Compound; Space group; System; Theory; Remark; E_form [eV]
ordered Ta₀.₇₅Nb₀.₂₅S₂; Cm; neutral missing Ta atom (site 1 of 2), 24-atom cell, from the pure elements; LDA; doubtful: it includes the strain energy of another functional's geometry; 5.89
ordered AlP₀.₅As₀.₅; P3m1; neutral missing P atom, 36-atom cell, from the pure elements; PBE+rVV10L; doubtful: it includes the strain energy of another functional's geometry; 3.86
Ge₃N₄ (germanium nitride); I-43d; neutral missing Ge atom, 28-atom cell, N-rich; RPBE; doubtful: it includes the strain energy of another functional's geometry; 7.46
MgHgSeTe; P3m1; neutral Se-on-Te antisite, 36-atom cell, from the pure elements; PBEsol; -; -0.63
Mo2SSe3; P3m1; neutral Se-on-Mo antisite (next to 6 Se), 24-atom cell, from the pure elements; PET-OMat-S (machine-learned potential); doubtful: it includes the strain energy of another functional's geometry; 5.02
TiBe₁₂; C2/m; neutral missing Be atom (12-fold site), 26-atom cell, Be-rich; r2SCAN; doubtful: it includes the strain energy of another functional's geometry; 1.78
Ga5As3Sb2; Cm; neutral As vacancy (site 2 of 3), 30-atom cell, from the pure elements; PBEsol; doubtful; 2.81
NbTaC; P3m1; neutral native Ta interstitial, 27-atom cell, from the pure elements; PET-OMat-S (machine-learned potential); -; 7.81
nitratine (NaNO3); R-3c; neutral N interstitial, 30-atom cell, from the pure elements; r2SCAN+D3(BJ)-ATM; doubtful: it includes the strain energy of another functional's geometry; 2.38
C15 Zn₂Hf; -; neutral interstitial B, 24-atom cell, Hf-rich; r2SCAN; -; 1.32
Mo₃RuSi₈; Cmmm; neutral missing Mo atom (site 1 of 2), 24-atom cell, from the pure elements; PW91; doubtful: it includes the strain energy of another functional's geometry; 1.80
Mg₃CaH₈; Immm; neutral missing Mg atom (site 2 of 2), 24-atom cell, from the pure elements; MACE-MPA-0 (machine-learned potential); -; 2.93
Sn₂HfSe₆; C2/m; neutral missing Se atom (next to 1 Hf and 2 Sn), 27-atom cell, from the pure elements; PBE+D3(BJ); -; 1.60
cubic zirconia; -; neutral interstitial Li, 24-atom cell, Zr-rich; PET-OMat-S+D3(BJ) (machine-learned potential); -; 0.83
ordered Sn₀.₂₅Ge₀.₇₅; Cm; neutral Sn-on-Ge antisite defect (site 2 of 9), 24-atom cell, Sn-rich; PET-OMat-S (machine-learned potential); -; 0.06
YScInN3; P3m1; neutral N interstitial, 24-atom cell, from the pure elements; BLYP; doubtful: it includes the strain energy of another functional's geometry; 3.78
SnSi₅Ge₅C; Pm; neutral native Ge interstitial, 24-atom cell, from the pure elements; PBE; doubtful: it includes the strain energy of another functional's geometry; 1.25
Ru₃Sb; Pm-3m; neutral Sb-on-Ru antisite defect, 32-atom cell, Sb-rich; PBEsol; -; 0.32
Nb₂CO₂Se; P2₁; neutral missing Nb atom (next to 1 C and 3 O), 24-atom cell, from the pure elements; PBE; doubtful: it includes the strain energy of another functional's geometry; 4.36
ordered Sn₀.₅Si₀.₅O₂; P-42₁m; neutral missing Sn atom, 24-atom cell, from the pure elements; PBE; -; 9.39
Zn₃HgCd₂Te₆; P3m1; neutral interstitial Cu, 36-atom cell, from the pure elements; PBE; doubtful: it includes the strain energy of another functional's geometry; 1.91
WNbSTe₃; P3m1; neutral W-on-Te antisite defect (site 1 of 3), 24-atom cell, from the pure elements; rev-vdW-DF2; -; 3.00
NiCoSi₄; P4/mmm; neutral missing Si atom, 24-atom cell, from the pure elements; PBEsol; -; 2.44
Ta₂ZrC₃; P-3m1; neutral missing Ta atom, 24-atom cell, from the pure elements; r2SCAN; doubtful: it includes the strain energy of another functional's geometry; 5.47
TiMoN2; P-3m1; neutral Mo vacancy, 36-atom cell, from the pure elements; PET-OMat-S (machine-learned potential); -; 1.30
ordered HfSTe₀.₅Se₀.₅; P3m1; neutral missing S atom (site 4 of 4), 36-atom cell, from the pure elements; optB88-vdW; doubtful: it includes the strain energy of another functional's geometry; 4.70
ordered Sn₀.₅Ge₀.₂₅Si₀.₂₅; P3m1; neutral missing Sn atom (next to 4 Sn), 32-atom cell, from the pure elements; RPBE; doubtful: it includes the strain energy of another functional's geometry; -0.01
FeTi; Pm-3m; neutral Fe vacancy, 32-atom cell, Ti-rich; PBE; doubtful: it includes the strain energy of another functional's geometry; 0.73
In4Al3GaSe12; R3; neutral In vacancy (site 1 of 4), 40-atom cell, from the pure elements; PET-OMat-S (machine-learned potential); -; 3.24
SbAs; R3m; neutral C interstitial, 32-atom cell, As-rich; MACE-MPA-0 (machine-learned potential); -; 3.05
In2SeS; P1; neutral Se vacancy (site 2 of 4), 32-atom cell, from the pure elements; r2SCAN+D3(BJ)-ATM; doubtful: it includes the strain energy of another functional's geometry; 2.51
GeSi3O8; Pmmm; neutral Si vacancy (site 2 of 3), 36-atom cell, from the pure elements; PBEsol; -; 14.25